a Ge dangling bond (backed by three Si) with added F near the interface of SiO2 on relaxed Si0.75Ge0.25(001) (0.6 Å into the Si0.75Ge0.25 from interface 2) was studied in HSE (remark: one site in one model; the site was built around H, so may be tight; a lower structure may be missing; not checked against measurements), where its F binding energy (positive if bound) relative to interstitial F 7.1 Å into Si0.75Ge0.25, Fermi level at the Si0.75Ge0.25 VBM equals 1.41 eV, its binding energy (positive if bound) relative to interstitial F 7.1 Å into the Si0.75Ge0.25, Fermi level at mid-gap of Si0.75Ge0.25 equals 1.92 eV and its F binding energy, interstitial reference 7.1 Å into the Si0.75Ge0.25 (positive = bound), n-type limit with EF at the Si0.75Ge0.25 CBM equals 1.38 eV.